{"formula": "CuRu2Zr3", "sg": "P4/mmm", "xc": "r2SCAN", "electronic DOS in a window of about ±0.2 eV centered on the Fermi energy [states/eV per atom]": 0.567}
{"formula": "Al2Fe6PN", "sg": "C2/m", "xc": "r2SCAN", "calculated density [g/cm3]": 6.044, "mean nearest-neighbor separation [Å]": 2.144, "lattice parameter along the a axis [Å]": 10.35, "b-axis lattice constant [Å]": 2.824, "length of lattice vector c [Å]": 8.424, "conventional-cell β [degrees]": 104.3}
{"formula": "ordered In0.5Al0.5Te", "sg": "I4/mcm", "case": "started as I4/mcm", "xc": "PBEsol", "volume [Å³/atom]": 28.9}
{"formula": "AuCrZr2", "sg": "P4/mmm", "xc": "LDA", "calculated bandgap energy [eV]": 0.00}
{"formula": "Ni2In-type SrF2", "sg": "P63/mmc", "case": "at 6 GPa", "xc": "PBEsol", "median of the energy distribution of optical transitions [eV]": 13.55}
{"formula": "Al3CuSc2", "sg": "P3m1", "case": "on the lattice of Sc2CuGa3", "xc": "PET-OMAD-S (machine-learned potential)", "c44 [GPa]": 79.42, "polycrystalline Poisson's ratio ν (Hill average)": 0.233, "polycrystalline longitudinal sound velocity [km s⁻¹]": 6.909, "polycrystalline shear wave velocity [km s⁻¹]": 4.078, "Debye temperature from elastic constants [K]": 526.0}
{"formula": "Sn2TiBaO6", "sg": "P4mm", "case": "on the lattice of BaZrSn2O6", "xc": "PBEsol", "calculated min. direct gap [eV]": 1.955}
{"formula": "In4CuAg2", "sg": "C2/m", "case": "at 2 GPa", "xc": "LDA", "electronic DOS in a window of about ±0.2 eV centered on the Fermi energy [states/eV per atom]": 0.367}
{"formula": "CH4N2Te", "sg": "P2_1/c", "xc": "HSE06+D3", "calculated density [g/cm3]": 2.382, "mean nearest-neighbor separation [Å]": 1.188, "lattice parameter along the a axis [Å]": 4.659, "b-axis lattice constant [Å]": 7.686, "length of lattice vector c [Å]": 13.60, "conventional-cell β [degrees]": 100.7}
{"formula": "Te2O2SeS", "sg": "Pm", "xc": "r²SCAN+D3(BJ)", "reciprocal of the direction-averaged inverse hole effective mass [mₑ]": 0.728, "median of the energy distribution of optical transitions [eV]": 4.199}
{"formula": "RhBaSO6", "sg": "P312", "case": "+0.75% shear strain between [0001] and [11-20]", "xc": "r2SCAN", "mean nearest-neighbor separation [Å]": 1.813, "minimum distance from Ba to its nearest neighbors [Å]": 2.637, "longest Ba–neighbour distance in the first coordination sphere [Å]": 2.671}
{"formula": "Ga2AlAs2Bi", "sg": "P3m1", "xc": "GAM", "c44 [GPa]": 23.68, "polycrystalline Poisson's ratio ν (Hill average)": 0.241, "polycrystalline longitudinal sound velocity [km s⁻¹]": 3.885, "polycrystalline shear wave velocity [km s⁻¹]": 2.268, "Debye temperature from elastic constants [K]": 246.2}
{"formula": "HoSCl", "sg": "Pmmn", "case": "at 8 GPa", "xc": "LDA (VWN)", "magnetic moment [μB/atom]": 1.33}
{"formula": "FeTl2F5", "sg": "P4/mmm", "xc": "PBEsol", "volume [Å³/atom]": 18.6}
{"formula": "GaAlZn4O7", "sg": "P6_3/mmc", "xc": "PBEsol", "enthalpy of formation [eV/atom]": -1.83}
{"formula": "MgGeO3", "sg": "P2_1/m", "case": "+3% uniaxial strain along [010]", "xc": "r²SCAN+D3(BJ)", "electron band mass [mₑ]": 0.38}
{"formula": "TlAg2LiSe2", "sg": "P-3m1", "xc": "r2SCAN", "enthalpy of formation [eV/atom]": -0.48}
{"formula": "Pd5MoSi4", "sg": "P4/mmm", "xc": "MACE-MPA-0 (machine-learned potential)", "minimum optical phonon frequency ω_min at the Γ point (imaginary modes negative) [cm⁻¹]": 29.12}
{"formula": "Al2CoDy", "sg": "Cmcm", "xc": "PBEsol+SOC", "magnetic moment [μB/atom]": 1.20}
{"formula": "Bi4P2Se3", "sg": "P-3m1", "xc": "HSE06+D3", "calculated min. direct gap [eV]": 0.719}
{"formula": "Mn2FePt2CoAl2", "sg": "P-4m2", "xc": "PET-OMat-S (machine-learned potential)", "c44 [GPa]": 115.5, "polycrystalline Poisson's ratio ν (Hill average)": 0.321, "polycrystalline longitudinal sound velocity [km s⁻¹]": 5.228, "polycrystalline shear wave velocity [km s⁻¹]": 2.684, "Debye temperature from elastic constants [K]": 378.3}
{"formula": "BaSrCo4O8", "sg": "P-3", "case": "+1.5% uniaxial strain along [0001]", "xc": "PBEsol", "lattice parameter along the a axis [Å]": 5.234, "length of lattice vector c [Å]": 8.243, "calculated density [g/cm3]": 4.998, "mean nearest-neighbor separation [Å]": 1.940, "minimum distance from Sr to its nearest neighbors [Å]": 2.499, "longest Sr–neighbour distance in the first coordination sphere [Å]": 2.499}
{"formula": "ordered LaIn0.5Ga0.5", "sg": "P4/mmm", "xc": "TM", "electronic DOS in a window of about ±0.2 eV centered on the Fermi energy [states/eV per atom]": 0.540, "mean Fermi velocity ⟨v_F⟩ [10⁵ m/s]": 3.359}
{"formula": "C8H6F3NO", "sg": "P-1", "case": "at 3 GPa", "xc": "PET-OMat-S+D3(BJ) (machine-learned potential)", "remark": "without LO-TO splitting", "highest phonon wavenumber at q = 0 (without LO–TO splitting) [cm⁻¹]": 3332}